1. monoclinic C<sub>6</sub>Mo<sub>3</sub>Ta<sub>2</sub>Zr (space group P2/m), (001) in-plane biaxial strain of +0.8%: GGA-PBE density of states within about 0.4 eV of the Fermi level 0.416 states/eV per atom
2. monoclinic Nb<sub>3</sub>S<sub>8</sub>Ta (space group P2/m), (001) in-plane biaxial strain of +2%, no out-of-plane cell relaxation: GFN1-xTB (tight binding) density of states within about 0.4 eV of the Fermi level 0.956 states/eV per atom
3. trigonal CrN<sub>6</sub>NbRu<sub>4</sub> (space group P-3m1): DFT-LDA density of states within about 0.4 eV of the Fermi level 0.625 states/eV per atom, spin polarisation near the Fermi level 21.32 %, largest spin moment on one atom 1.683 μB
4. trigonal AgCoNi (space group P3m1), -1.5% strain applied along the [0001] axis: rev-vdW-DF2 (remark: doubtful) density of states within about 0.4 eV of the Fermi level 1.145 states/eV per atom, largest spin moment on one atom 1.712 μB, energy relative to the unstrained cell 1.964 meV/atom, uniaxial stress, positive in tension -3.274 GPa
5. NaSb3O9 (space group P6/mmm), +2% biaxial strain in the (0001) plane: DFT-LDA (remark: doubtful) density of states within about 0.4 eV of the Fermi level 0.530 states/eV per atom
6. hexagonal NbSSe (space group P-6m2), P-6m2-ordered, unlike-pair fraction 5%: GFN1-xTB (tight binding) density of states within about 0.4 eV of the Fermi level 1.033 states/eV per atom, energy relative to the P-6m2 order with 30% unlike pairs 20.37 meV/atom
7. hexagonal N<sub>3</sub>TaTiW (space group P-62c): GGA-PBE density of states within about 0.4 eV of the Fermi level 0.138 states/eV per atom
8. Sb2Te (space group Cmce), at 6 GPa: r2SCAN+rVV10 density of states within about 0.4 eV of the Fermi level 0.394 states/eV per atom
9. monoclinic MoTe<sub>4</sub>Ti (space group C2/m): DFT-LDA density of states within about 0.4 eV of the Fermi level 0.727 states/eV per atom
10. maslovite (BiPtTe), (001) in-plane biaxial strain of +1%: GGA-PBE density of states within about 0.4 eV of the Fermi level 0.465 states/eV per atom, energy relative to the unstrained cell 2.276 meV/atom, mean in-plane stress, positive in tension 1.417 GPa
11. tetragonal MnNi<sub>9</sub>Pt<sub>2</sub> (space group P4/mmm): WC density of states within about 0.4 eV of the Fermi level 1.310 states/eV per atom, spin polarisation near the Fermi level -38.88 %, largest spin moment on one atom 3.280 μB
12. Nb2Se5 (space group Pmmn): DFT-LDA density of states within about 0.4 eV of the Fermi level 0.429 states/eV per atom
13. monoclinic MgNiTe<sub>4</sub> (space group P2<sub>1</sub>/c): DFT-LDA density of states within about 0.4 eV of the Fermi level 0.514 states/eV per atom
14. monoclinic Ag<sub>2</sub>CoO<sub>4</sub>Sn (space group C2/m), spin-restricted: GGA-PBE density of states within about 0.4 eV of the Fermi level 0.287 states/eV per atom, energy relative to the ferromagnetic start 52.51 meV per Co atom
15. trigonal Si<sub>3</sub>Sn (space group P3m1), under an applied pressure of 1.5 GPa: DFT-LDA density of states within about 0.4 eV of the Fermi level 0.137 states/eV per atom
16. orthorhombic CoRuSi<sub>2</sub>V<sub>2</sub> (space group Pmn2<sub>1</sub>): r2SCAN meta-GGA density of states within about 0.4 eV of the Fermi level 0.769 states/eV per atom
17. trigonal CrN<sub>6</sub>Nb<sub>4</sub>Zr (space group P3m1): GGA-PBEsol density of states within about 0.4 eV of the Fermi level 0.427 states/eV per atom, spin polarisation near the Fermi level -1.75 %, largest spin moment on one atom 2.116 μB
18. orthorhombic Si<sub>8</sub>Ti<sub>2</sub>VZr (space group Amm2): r2SCAN meta-GGA density of states within about 0.4 eV of the Fermi level 0.348 states/eV per atom
19. tetragonal C<sub>3</sub>Hf<sub>4</sub>N<sub>4</sub>Zr<sub>3</sub> (space group I4mm): DFT-LDA density of states within about 0.4 eV of the Fermi level 0.239 states/eV per atom
20. tetragonal Cu<sub>3</sub>Ge<sub>3</sub>O<sub>8</sub>Zn<sub>2</sub> (space group P4mm): DFT-LDA (remark: doubtful: it relaxed to a cell whose proportions differ from the given one's by over 8%) density of states within about 0.4 eV of the Fermi level 0.301 states/eV per atom, largest spin moment on one atom 0.000 μB
21. Pt4Bi7Sb (space group R3): DFT-LDA density of states within about 0.4 eV of the Fermi level 0.393 states/eV per atom
22. Nb5Si3 (space group I4/mcm), +2% biaxial strain in the (001) plane: SCAN density of states within about 0.4 eV of the Fermi level 0.399 states/eV per atom
23. orthorhombic IPdSb (space group Pca2<sub>1</sub>): rev-vdW-DF2 density of states within about 0.4 eV of the Fermi level 0.551 states/eV per atom
24. cubic CuGa<sub>5</sub>Se<sub>8</sub> (space group F-43m), keeping the CuAl<sub>5</sub>Se<sub>8</sub> lattice: r2SCAN meta-GGA density of states within about 0.4 eV of the Fermi level 0.206 states/eV per atom